Task: estimate the HSE06 on r²SCAN geometries result for β-Ga2O3 (C2/m) with Si on 4.17% of the Ga sites (1.6×10²¹ cm⁻³) (periodic array of neutral dopants, site beside 4 O, at the undoped r2SCAN lattice, site symmetry m, no spin-orbit coupling) (remark: not checked against measurements).
Answer: dopant scattering potential for electrons (rms matrix element times cell volume, between states 0.67 Å⁻¹ apart and 1.21 eV from the band edge) 39 eV Å³

Task: estimate the r²SCAN result for Zr-substituted R3m InGaZnO4 (Ga-site fraction 4%, dopant density 4.9×10²⁰ cm⁻³) (crystal with Ga and Zn in separate layers, periodic array of neutral dopants, at the undoped r2SCAN lattice, no spin-orbit coupling) (remark: not checked against measurements).
Answer: dopant scattering potential for electrons (rms matrix element times cell volume, between states 0.50 Å⁻¹ apart and 0.80 eV from the band edge) 19 eV Å³